SnGePCl (space group Pmn21)
functional: rev-vdW-DF2
computed band gap: 0.9 eV

β-germanium nitride, (0001) surface plane, t_film = 7.7 Å
functional: DFT (LDA)
computed smallest direct gap: 0.797 eV

Ga2Al2N3As (space group P3m1), Hg replacing Al (next to 4 N), site fraction 1/8
functional: LAK
remark: doubtful: it includes the strain energy of another functional's geometry
substitution energy: 4.2 eV

cubic aluminum nitride (space group F-43m), neutral N-site vacancy, Al-rich environment, 54 atoms per supercell
functional: DFT (PBE)
defect formation energy: 2.9 eV

WMoSe3Te (space group Pmn21), two-dimensional (2D) nanosheet, 1L nanosheet
functional: optB88-vdW
hole mass (harmonic mean over directions): 0.585 m_e

Sn2GeSiO8 (space group Imm2)
functional: vdW-DF-cx
computed widest gap near the Fermi level: 1.498 eV
computed gap between filled and empty levels: 1.498 eV

ilmenite-type lithium metaarsenate, Ge replacing As, site fraction 1/8
functional: DFT (LDA)
computed widest gap near the Fermi level: 3.807 eV
computed gap between filled and empty levels: 0.000 eV

CaCd2As2 (space group P-3m1), (11-20) surface, 6.6 Å film
functional: DFT (PBEsol)
ionization energy: 4.4 eV